First-principles data

Compound  Symmetry  Case  Method  Remark  Result
the gas-phase dissociation Me2S2 → SMe + SMe  -  parent molecule: dimethyl disulfide  CCSD(T)//ωB97X-D3(BJ)  not checked against measurements  bond dissociation energy (BDE) at 0 K 2.69 eV
bare TaC(100) surface  -  etch step Cl2(g) → 2 Cl (each on 1 Ta) (Cl2 breaking its Cl-Cl bond), in-plane supercell area: 1.29 nm2  r²SCAN+rVV10  -  zero-point correction to ΔE_r, infinitely separated reactants to product 0.04 eV
SiN adsorbed on Si-terminated tetragonal WSi2(112)  -  -  optB88-vdW//rev-vdW-DF2  the same calculation in rev-vdW-DF2 missed its lab check; the surface itself rearranges  formation energy E_f with respect to gaseous NH3, SiH4 and H2 -0.32 eV
gaseous TiCl2(OtBu)⁻  -  triplet, anion of: (tert-butoxo)dichlorotitanium  ωB97X-D3(BJ)  -  Hirshfeld partial charge on titanium 0.18 e; Hirshfeld atomic charge of each Cl -0.42 e; Hirshfeld partial charge of the tert-butoxo ligand -0.34 e; Hirshfeld spin population ρ_spin(Ti) 1.87; Hirshfeld spin population per Cl atom 0.05; OtBu Hirshfeld spin population 0.03
freestanding (101)-oriented rutile TiO2 (P42/mnm) film 6 cation layers thick  -  2×1 supercell, 2 NH3 adsorbed on each surface per 50 Å² cell  r²SCAN+rVV10  not checked against measurements  effective coordination number (ECoN) of cation layer 1, counted from the surface (average of the two surfaces) 4.7; effective coordination number (ECoN) of cation layer 2, counted from the surface (average of the two surfaces) 5.7; effective coordination number (ECoN) of cation layer 3, counted from the surface (average of the two surfaces) 5.9
MoO2Cl2 adsorbed on bare monoclinic ZrO2(-111)  -  coverage 0.75 per nm², intact  RPA@PBEsol//r²SCAN+rVV10  not checked against measurements; at best metastable, as a reacted form is lower in r2SCAN+rVV10  adsorbate binding energy E_b (more negative = stronger binding) -2.73 eV
bixbyite indium oxide  -  nitrogen–nitrogen complex (N(O)–N(O)), charge +3, spin 1/2, about C1 symmetry, nucleus: In with 5 O at 2.09 to 2.20 Å and 1 N at 2.45 Å, 2.45 Å from the atom with the most spin  r²SCAN on HSE06 geometries  -  indium-115 quadrupole coupling constant eQV_zz/h 238 MHz; integrated spin magnetization in the atom's Voronoi volume 0.024 electrons
orthorhombic titanium osmium silicide TiOsSi  Ima2  at the r2SCAN equilibrium geometry, lattice constants ordered c < a < b  HSE06 + Boltzmann transport with a constant relaxation time  the same calculation in r2SCAN missed its lab check on Hall coefficients for a constant mean free path; a component's sign depends on the scattering that is assumed; so anisotropic that a polycrystal's value can lie far from the mean  normal Hall coefficient at 295 K (low field along a, negative for n-type conduction) -12.1 ×10⁻¹⁰ m³/C; ordinary R_H (B ∥ b, B → 0, 295 K) 8.90 ×10⁻¹⁰ m³/C; R_H (ordinary, B → 0, B ∥ c, T = 295 K, negative if electron-like) -2.19 ×10⁻¹⁰ m³/C; direction-averaged initial slope dρ_H/dB of the ordinary Hall resistivity at 295 K (negative if electron-like) -1.79 ×10⁻¹⁰ m³/C
free-standing Hf0.5Zr0.5O2 slab (parent phase: antipolar orthorhombic Pbca, orientation: (011), cation layers: 7)  -  orientation given in the axes of a 10.0 × 5.2 × 5.1 Å cell, Hf planes alternating with Zr planes, both faces clean  r²SCAN on r²SCAN+rVV10 geometries  not checked against measurements  surface energy σ (mean of both faces) 1.8 J/m²; excess energy over the monoclinic bulk crystal (space group P21/c) 627.5 meV per cation; E_rel of the parent crystal (reference: bulk monoclinic P21/c) 40.9 meV per cation; abs(E_vac(top face) − E_vac(bottom face)) 0.04 eV
clean (0001) surface of cobalt  -  reaction Hf(NMe2)4 → C8H23HfN4* + H* (by C-H scission; Hf(NMe2)4 = tetrakis(dimethylamido)hafnium) at a full inhibitor layer of bis(dimethylamino)dimethylsilane (bound by SiMe2(NMe2)2 → SiC6H17N2* + ½ H2; 0.7 per nm²), at a gas pressure of 10 Pa, in a 1.47 nm² simulation cell  transition-state theory on optB88-vdW//r²SCAN+rVV10  not checked against measurements; with estimated vibrations  log10(k/s⁻¹) from the adsorbed state at 250 °C -1.2
XeF2/a-Al2O3 with 7.2 surface OH groups per nm²  -  adsorbed without dissociation, 0.90/nm²  rev-vdW-DF2//r²SCAN+rVV10  not checked against measurements; one small patch, and a learned potential made the glass; the surface is metastable, as it has a lower form; at best metastable, as a reacted form is lower in r2SCAN+rVV10  adsorbate binding energy E_b (more negative = stronger binding) -0.76 eV
the second transition state in the aqueous cleavage of the Si-H bond of SiH(SiH3)2-H (a cluster model of silicon) by F⁻  -  4 further explicit waters, etchant at 1 mol/L, associative path; at this point: Si-H breaks and H transfer  B3LYP-D4/C-PCM  -  interatomic distance r(Si-H) for the bond to the departing group 2.104 Å; magnitude of the imaginary vibrational frequency 358 1/cm
tetragonal titanium aluminide  P4/mmm  isolated 0.69 nm thick (111) slab, 3 atomic monolayers, 300 K, J ∥ [1-10], 4-atom cell indexing  PBEsol on rescaled r²SCAN geometries  not checked against measurements; functionals differ widely on its moments; another spin state competes  ballistic conductance normalised to width 6.96 G₀/nm; ballistic electrical conductance divided by cross-section area 0.782 ×10¹⁵ S/m²; ratio of ballistic conductance per cross-sectional area to that of the bulk 0.882; conductivity relative to bulk at the same constant relaxation time 0.571; percentage of ballistic conductance carried by majority-spin electrons 45 %
a-InGaZnO (In:Ga:Zn = 3:1:2)  -  O atom (bonded to 1 In and 2 Ga; 2.91 Å from the defect) at an O vacancy (charge 0; the missing O was bonded to 2 In and 1 Ga; nearest metals Ga at 1.5 Å, In at 1.8 Å, In at 2.5 Å, Ga at 3.4 Å and Zn at 3.5 Å)  r2SCAN  not checked against measurements; a learned potential made the glass; with the core hole its sign may differ  initial-state chemical shift of the O 1s binding energy from its mean in the defect-free film 0.31 eV; change in the atom's initial-state O 1s binding energy on introducing the defect -0.14 eV
Si3N4 in non-crystalline form  -  reaction Si-N + HCl → Si-Cl + H-N of one molecule with one Si-N bond, at one 1.66 Å bond selected for low product energy, attacked Si coordinated by 4 N, leaving N by 3 Si, Si–N–Si angles of 113° and 121° to the breaking bond  rev-vdW-DF2 on r²SCAN+rVV10 geometries  the same calculation in r2SCAN+rVV10 missed its lab check on reaction energies; a learned potential made the glass; other bonds change too; the molecule splits at another bond first; the attacked bond doesn't fully break  energy of the product minus that of the free molecule plus the empty glass -0.08 eV
surface reaction BHF_ads → BF_ads + H_ads on single-crystal Rh(211)  -  -  harmonic transition-state theory on rev-vdW-DF2  this method missed its lab check on barriers; the saddle is mainly another motion than the bond's breaking  base-10 logarithm of the forward reaction rate constant in s⁻¹ at 200 °C 12.5; base-10 logarithm of the forward reaction rate constant in s⁻¹ at 300 °C 12.5; base-10 logarithm of the forward reaction rate constant in s⁻¹ at 400 °C 12.6; 300 °C reverse rate constant per site at unit coverages, log10(k/s⁻¹) -0.3
the gas-phase dissociative electron attachment e⁻ + CFCl → CF⁻ + Cl  -  -  PBE0-D3(BJ)//ωB97X-D3(BJ)  not checked against measurements  0 K thermochemical limit for the reaction 2.88 eV
the reaction CH2* → CH* + H* on Ir(211)  -  -  r²SCAN+rVV10//rev-vdW-DF2  not checked against measurements  ΔE_rxn (species adsorbed separately) -0.51 eV
TMS-functionalized amorphous SiO2 with 2.1 O-TMS groups/nm² and 2.1 OH groups/nm²  -  etch step (*O)3Si(OH) + HF(g) → (*O)2SiF(OH) + *OH (HF breaking the Si-O back bond), Si center with Si-O distances of 1.60, 1.61, 1.62 and 1.65 Å before reaction, 1.60 Å bond cleaved, 1.45 nm² simulation cell  HSE06-D3(BJ)//r²SCAN+rVV10  not checked against measurements; one patch of a glass that a learned potential made; one site of one small amorphous model  E_ads of the reactant (negative if bound) -0.42 eV; E(product) − E(separated reactants) 0.62 eV; reaction energy ΔE at the best site identified (product minus isolated reactants) -0.56 eV
low-density amorphous InGaZnO4 (5.53 g/cm³)  -  O atom (bonded to 1 In and 2 Ga; 2.93 Å from the defect) at an O vacancy holding two H (charge 0; as two H on metals; the missing O was bonded to 2 In and 1 Zn; nearest metals In at 2.0 Å, Zn at 2.1 Å, In at 2.1 Å, Zn at 3.6 Å and Zn at 3.6 Å)  r2SCAN  such values missed their lab check; a learned potential made the glass  ¹⁷O quadrupolar coupling constant C_Q 5.60 MHz; η (EFG) 0.07
NiAl(001)/KNbO3(001)/NiAl(001) capacitor (P4mm film, Ni-terminated electrodes) under short-circuit boundary conditions  -  17 cation planes thick, ending in NbO2, CsCl-type NiAl strained to fit the film, abrupt single-domain model, at the interface that the polarization points toward  r²SCAN+rVV10  not checked against measurements  interface distance d from the film's terminal cations to the electrode's first atomic layer 1.88 Å; electrode rumpling (first atomic layer) 0.00 Å; σ_Bader (electrode half next to the interface) 0.73 e/nm²; average Bader charge per O atom in the film's outermost O layer -1.19 e; Δz_max of the film's O beyond its outermost cations -0.03 Å
a shorted capacitor of tetragonal (P4mm) BaTiO3 (001) between SrO-ended SrRuO3(001) electrodes  -  17 cation planes thick, ending in TiO2, at -2.2% biaxial strain, cubic perovskite SrRuO3 strained to fit the film, abrupt single-domain model  spin-polarized r²SCAN+rVV10 on geometries relaxed without spin  the same calculation in HSE06 missed its lab check; sensitive to spin; a band edge is near the Fermi level in r2SCAN+rVV10, so carriers may spill into the film  electron barrier height for polarization directed away from the interface 1.16 eV; n-type Schottky barrier with polarisation pointing towards the interface 0.05 eV; p-type Schottky barrier with polarisation pointing away from the interface 1.11 eV; hole Schottky barrier height with polarization pointing toward the interface 2.22 eV
MoH  P63/mmc  -  rev-vdW-DF2  not checked against measurements  formation energy from the elements 0.0 eV per atom
cubic platinum dialuminide  Fm-3m  CaF2 prototype, tensile axis ∥ [100], all other σ_ij = 0  r2SCAN  -  true tensile stress at 1% strain 0.97 GPa; true tensile stress at 2.5% strain 2.31 GPa; true tensile stress at 5% strain 4.41 GPa; true tensile stress at 7.5% strain 6.41 GPa